* the V adatom on Si/V-terminated C40 VSi2(11-20), ideal cut, lowest-energy termination: PBEsol (remark: the same calculation in r2SCAN missed its lab check on pure metals' adatoms; its lowest form is V on Si's site plus Si adatom; a lower path may exist; may include the magnetism of the slab's underside; uses lower magnetic states in which it wasn't relaxed; this ideal face wouldn't be stable in equilibrium) hopping barrier along [001] 2.26 eV, Q$_{∥}$ (E$_{f}$ + E$_{m}$) for diffusion parallel to [001], stoichiometric crystal at 300 °C 3.57 eV, ΔE$_{mig}$ (∥ [001], relative to lowest metastable state on path) 1.56 eV, E$_{m⊥}$, migration barrier perpendicular to the [001] direction 1.64 eV, activation energy Q for diffusion transverse to [001], formation plus migration, at exact stoichiometry and 300 °C 2.95 eV, migration energy barrier E$_{m}$ across [001] with respect to the path's lowest metastable configuration 0.94 eV
* HfN in #225, interstitial Mo diffusion: r²SCAN (remark: not checked against measurements) 3D migration barrier 1.51 eV, highest saddle-point energy along the Mo diffusion path relative to bulk Mo 12.06 eV
* Mo in Im-3m, Si migration by the vacancy mechanism, on Mo's site, paired with a vacancy of Mo: optB86b-vdW on r²SCAN geometries (remark: not checked against measurements) 3D migration barrier 1.19 eV, maximum saddle-point energy of the dopant-moving jumps, with the lowest dopant–vacancy pair as zero 0.47 eV, binding energy of the solute–vacancy pair (positive values mean binding) 0.09 eV
* MoN in #62, interstitial Cu diffusion, axes b < c < a: PBEsol on r²SCAN geometries (remark: not checked against measurements; the perfect host can distort, which makes this less sure) activation energy for migration in the [010] direction 1.80 eV, E$_{m}$ in the (100) plane 1.98 eV, 3D migration barrier 2.85 eV, highest saddle-point energy along the Cu diffusion path relative to bulk Cu 8.19 eV
* Ta$_{2}$N in #162, vacancy-mediated Ru diffusion, Ta-site substitutional–vacancy pair, vacancy also on the Ta site: PBEsol on r²SCAN geometries (remark: not checked against measurements; activation energies built on it missed their lab check) E$_{m}$ in the (001) plane 3.41 eV, upper bound on the migration barrier for three-dimensional diffusion 3.68 eV, maximum saddle-point energy of the dopant-moving jumps, with the lowest dopant–vacancy pair as zero 3.06 eV
* TiSi in #62, V$_\text{Si}$ center: RPBE (remark: the same calculation in r2SCAN missed its lab check on diffusion in compounds) migration barrier along the a axis 2.63 eV, activation energy for diffusion along a (formation + migration), stoichiometric crystal at 300 °C 4.72 eV, migration energy along the b axis 0.67 eV, total diffusion barrier along the b axis including defect formation, at stoichiometry and 300 °C 2.76 eV, migration energy along the c axis 2.63 eV, Q∥c (formation plus migration), stoichiometric crystal at 300 °C 4.72 eV
* Ti$_{2}$CN in #141, interstitial Cu diffusion, alloy with ordered site occupancies: r²SCAN (remark: not checked against measurements) activation energy for migration in the [100] direction 1.49 eV, 3D migration barrier 1.61 eV, highest saddle-point energy along the Cu diffusion path relative to bulk Cu 8.12 eV
* CoSi$_{2}$ in #225, vacancy-mediated Li diffusion, Si-site substitutional–vacancy pair, vacancy also on the Si site: PBEsol on r²SCAN geometries (remark: not checked against measurements; an upper bound; a lower path may be missing; activation energies built on it missed their lab check) 3D migration barrier 1.57 eV, maximum saddle-point energy of the dopant-moving jumps, with the lowest dopant–vacancy pair as zero 1.00 eV
* Re in #194, Re vacancy migration, host-atom diffusion: optB86b-vdW on r²SCAN geometries (remark: not checked against measurements) 3D migration barrier 1.71 eV
* LiAl in #227, V$_\text{Al}$ center: PBEsol (remark: the same calculation in r2SCAN missed its lab check on diffusion in compounds; its lowest form is Li vacancy plus Li on Al's site) activation energy for migration 1.14 eV, activation energy for migration, measured from the lowest-lying metastable configuration on the path 0.73 eV
* face-centered cubic Al, interstitial H diffusion, path: the lowest for long-range travel: PBEsol activation energy for migration 0.17 eV
* TaN in #187, vacancy-mediated Ni diffusion, N-site substitutional–vacancy pair, vacancy also on the N site: RPBE on r²SCAN geometries (remark: not checked against measurements; activation energies built on it missed their lab check) E$_{m}$ in the (001) plane 2.89 eV, upper bound on the migration barrier for three-dimensional diffusion 5.26 eV, maximum saddle-point energy of the dopant-moving jumps, with the lowest dopant–vacancy pair as zero 0.41 eV
* surface Li vacancy on L1_2-Al$_{3}$Li(110) with Al/Li termination, top atoms rearranged into the most stable geometry found in the bulk-terminated surface cell: r²SCAN (remark: this method missed its lab check on pure metals' adatoms; this form of the face wouldn't be stable in equilibrium) hopping barrier along [001] 0.32 eV, Q$_{∥}$ (E$_{f}$ + E$_{m}$) for diffusion parallel to [001], stoichiometric crystal at 300 °C 0.90 eV
* diffusion of the W vacancy along the coincidence interface of tetragonal WSi2(110) with Ti-terminated TiN(111), coincidence-site match of 4:9 surface cells, θ = 0.2°, TiN strain 1.2%, 0.4%: r²SCAN (remark: this method missed its lab check; an idealized interface) migration barrier E$_{m}$, [$\bar{1}$11] direction 4.36 eV, in-plane diffusion barrier normal to [$\bar{1}$11] 4.36 eV, lowest-direction migration energy relative to bulk -2.04 eV, migration barrier in the easiest direction minus the bulk's, plus the segregation energy -3.88 eV
* MnP-type NiSi, interstitial C diffusion, path: the lowest for long-range travel along one line: r²SCAN (remark: not checked against measurements) activation energy for migration 1.00 eV
* rhombohedral LaAlO$_{3}$, interstitial Cl diffusion, path: the lowest for long-range travel, charge +1: PBEsol (remark: not checked against measurements) activation energy for migration 1.47 eV
* zinc-blende GaAs, interstitial Ti diffusion, path: the lowest for long-range travel, charge +1: HSE06 activation energy for migration 1.55 eV
* wurtzite GaN in P63mc, Ge migration by the interstitial mechanism, path: the lowest for long-range travel within one plane, charge +2: PBEsol (remark: not checked against measurements) activation energy for migration 0.79 eV
* 4H-SiC in P63mc, Se migration by the vacancy mechanism, path: the lowest for long-range travel within one plane, on Si's site, paired with a vacancy of Si, charge -2: r²SCAN (remark: not checked against measurements) activation energy for migration 5.15 eV
* Zr$_{2}$Si in #140, zirconium–silicon divacancy: RPBE (remark: the same calculation in r2SCAN missed its lab check on diffusion in compounds; its lowest form is 2 × Si vacancy plus Si on Zr's site; a lower path may exist) basal-plane migration energy 1.46 eV, sum of defect formation energy and basal-plane migration barrier, stoichiometric crystal at 300 °C 6.75 eV, migration energy in the basal plane, referenced to the lowest-energy metastable state on the migration path 1.42 eV
* Y adatom on Al/Y-terminated C15 Al2Y(111), bulk-terminated, minimum-surface-energy termination: RPBE (remark: the same calculation in r2SCAN missed its lab check on pure metals' adatoms; uses lower magnetic states in which it wasn't relaxed; this ideal face wouldn't be stable in equilibrium) hopping barrier 0.27 eV, diffusion activation energy Q = E$_{f}$ + E$_{m}$, stoichiometric crystal at 300 °C 1.83 eV
* cubic In$_{2}$O$_{3}$, interstitial Br diffusion, path: the lowest for long-range travel, charge +1: r²SCAN (remark: not checked against measurements) activation energy for migration 1.10 eV
* NiAl in #221, vacancy-mediated Li diffusion, Al-site substitutional–vacancy pair, vacancy also on the Al site: RPBE on r²SCAN geometries (remark: not checked against measurements; an upper bound; activation energies built on it missed their lab check) 3D migration barrier 1.82 eV, maximum saddle-point energy of the dopant-moving jumps, with the lowest dopant–vacancy pair as zero 1.40 eV
* IrAl in #221, Ir$_\text{i}$ center: RPBE (remark: the same calculation in r2SCAN missed its lab check on diffusion in compounds) activation energy for migration 0.42 eV